Simulation summary

[r2SCAN] BiMgLi₂ (space group Fm-3m): energy width ΔE of the transparent range above the lowest plasmon resonance = 0.00 eV, hyperbolic window width ΔE = 0.00 eV, C*_ab = 10, CIELAB L* = 74, CIELAB a* = -6, b* value = -8
[r2SCAN+rVV10] TlRb₂Po₆ (space group Immm): energy width ΔE of the transparent range above the lowest plasmon resonance = 0.00 eV, hyperbolic window width ΔE = 2.98 eV, C*_ab = 5, CIELAB L* = 86, CIELAB a* = -1, b* value = 5
[r2SCAN] IrBr₂F₂ (space group Cmmm): energy width ΔE of the transparent range above the lowest plasmon resonance = 0.41 eV, hyperbolic window width ΔE = 0.03 eV, C*_ab = 10, CIELAB L* = 53, CIELAB a* = -1, b* value = 10
[r2SCAN] In2TeBr (space group R-3m): energy width ΔE of the transparent range above the lowest plasmon resonance = 0.43 eV, hyperbolic window width ΔE = 0.00 eV, C*_ab = 10, CIELAB L* = 65, CIELAB a* = -6, b* value = -8
[r2SCAN] Ba2CaNb3O9 (space group P-3m1): energy width ΔE of the transparent range above the lowest plasmon resonance = 0.21 eV, hyperbolic window width ΔE = 0.00 eV, C*_ab = 70, CIELAB L* = 47, CIELAB a* = 52, b* value = 47
[r2SCAN] TaHgS₂ (space group P6₃/mmc): energy width ΔE of the transparent range above the lowest plasmon resonance = 0.00 eV, hyperbolic window width ΔE = 0.48 eV, C*_ab = 2, CIELAB L* = 58, CIELAB a* = -1, b* value = 2
[r2SCAN] Hg₃Rb₃Cs (space group P6₃/m): energy width ΔE of the transparent range above the lowest plasmon resonance = 0.27 eV, hyperbolic window width ΔE = 0.35 eV, C*_ab = 35, CIELAB L* = 74, CIELAB a* = -8, b* value = 34
[r2SCAN+rVV10] CaCuSb2 (space group P4/nmm): energy width ΔE of the transparent range above the lowest plasmon resonance = 0.00 eV, hyperbolic window width ΔE = 0.00 eV, C*_ab = 30, CIELAB L* = 74, CIELAB a* = 7, b* value = 29
[r2SCAN+rVV10] rock-salt YSe (space group Fm-3m): energy width ΔE of the transparent range above the lowest plasmon resonance = 0.00 eV, hyperbolic window width ΔE = 0.00 eV, C*_ab = 47, CIELAB L* = 83, CIELAB a* = 2, b* value = 47
[r2SCAN+rVV10] Hf₈Ca₃Li₂N₁₂ (space group R-3m): energy width ΔE of the transparent range above the lowest plasmon resonance = 0.82 eV, hyperbolic window width ΔE = 0.41 eV, C*_ab = 39, CIELAB L* = 49, CIELAB a* = 38, b* value = 6
[r2SCAN+rVV10] Y2PBr2 (space group R-3m): energy width ΔE of the transparent range above the lowest plasmon resonance = 0.64 eV, hyperbolic window width ΔE = 1.33 eV, C*_ab = 18, CIELAB L* = 51, CIELAB a* = -8, b* value = -17
[r2SCAN] NaW2O2Br6 (space group Immm): energy width ΔE of the transparent range above the lowest plasmon resonance = 0.57 eV, hyperbolic window width ΔE = 0.89 eV, C*_ab = 10, CIELAB L* = 57, CIELAB a* = 0.00, b* value = -10
[r2SCAN+rVV10] In₂MgTe₃ (space group I4/mmm): energy width ΔE of the transparent range above the lowest plasmon resonance = 0.08 eV, hyperbolic window width ΔE = 0.60 eV, C*_ab = 4, CIELAB L* = 71, CIELAB a* = -4, b* value = -1
[r2SCAN] PdLi₂Sb (space group F-43m): energy width ΔE of the transparent range above the lowest plasmon resonance = 0.56 eV, hyperbolic window width ΔE = 0.00 eV, C*_ab = 60, CIELAB L* = 49, CIELAB a* = 60, b* value = -3
[r2SCAN] Li6NiZn2Ge3 (space group Imm2): energy width ΔE of the transparent range above the lowest plasmon resonance = 0.00 eV, hyperbolic window width ΔE = 0.00 eV, C*_ab = 14, CIELAB L* = 64, CIELAB a* = -6, b* value = -13
[r2SCAN] AuLiSb (space group F-43m): energy width ΔE of the transparent range above the lowest plasmon resonance = 0.00 eV, hyperbolic window width ΔE = 0.00 eV, C*_ab = 56, CIELAB L* = 77, CIELAB a* = 11, b* value = 55
[r2SCAN+rVV10] Lu₂H₅ (space group R-3m): energy width ΔE of the transparent range above the lowest plasmon resonance = 0.10 eV, hyperbolic window width ΔE = 0.13 eV, C*_ab = 0.00, CIELAB L* = 67, CIELAB a* = 0.00, b* value = 0.00
[r2SCAN+rVV10] TaNbO4 (space group Cmmm): energy width ΔE of the transparent range above the lowest plasmon resonance = 0.87 eV, hyperbolic window width ΔE = 1.59 eV, C*_ab = 2, CIELAB L* = 66, CIELAB a* = 1, b* value = 1
[r2SCAN+rVV10] K2Cu3S3 (space group P-62m): energy width ΔE of the transparent range above the lowest plasmon resonance = 1.67 eV, hyperbolic window width ΔE = 1.24 eV, C*_ab = 15, CIELAB L* = 30, CIELAB a* = 1, b* value = -15
[r2SCAN] AuRbCs (space group C2/m): energy width ΔE of the transparent range above the lowest plasmon resonance = 0.00 eV, hyperbolic window width ΔE = 0.00 eV, C*_ab = 6, CIELAB L* = 38, CIELAB a* = 5, b* value = -4
[r2SCAN+rVV10] YLi₂S₂ (space group P-3m1): energy width ΔE of the transparent range above the lowest plasmon resonance = 1.88 eV, hyperbolic window width ΔE = 1.51 eV, C*_ab = 39, CIELAB L* = 52, CIELAB a* = 28, b* value = 27
[r2SCAN+rVV10] Lu₂NCl₂ (space group P-3m1): energy width ΔE of the transparent range above the lowest plasmon resonance = 0.00 eV, hyperbolic window width ΔE = 1.22 eV, C*_ab = 18, CIELAB L* = 49, CIELAB a* = 15, b* value = 9
[r2SCAN] CuNaS₄ (space group P2/m): energy width ΔE of the transparent range above the lowest plasmon resonance = 0.27 eV, hyperbolic window width ΔE = 0.50 eV, C*_ab = 18, CIELAB L* = 57, CIELAB a* = 12, b* value = 14
[r2SCAN+rVV10] Zr₂SrN₃ (space group P-3m1): energy width ΔE of the transparent range above the lowest plasmon resonance = 0.00 eV, hyperbolic window width ΔE = 0.00 eV, C*_ab = 26, CIELAB L* = 40, CIELAB a* = 9, b* value = -25